First-principles data

optB88-vdW gives hexagonal LaTlSSe in P6̄m2, #187 (remark: doubtful) an effective mass of electrons of 1.12 m_e.

N12 gives orthorhombic KCuS in Cmcm, #63 an effective mass of electrons of 0.60 m_e.